Computed values

Compound	Space group	Case	Functional	Theoretical min. direct gap [eV]
Ge2Zn2SeTe3	P3m1	on the lattice of Sn2Zn2SeTe3	r²SCANh	0.799
RbKZnTe	F-43m, cubic	-	RS-DDH	2.469
HfS2	-	2D slab	HSE06@PBE	3.180
Cs2InBr4Cl	I4mm, tetragonal	-	HSE	3.929